DFT results

[G0W0@r2SCAN] Sr2Si3O8 (P21): calculated excess of the least direct gap over the band gap by G0W0, before the exciton = 0.15 eV